Computed values

- AlTaCSi (No. 160), (11-20)-oriented surface, 9.2 Å thin film: GGA-PBE calculated band gap 0.00 eV
- aluminum diboride (No. 191), (11-20)-oriented surface, 12.0 Å thin film: RPBE electron work function 4.61 eV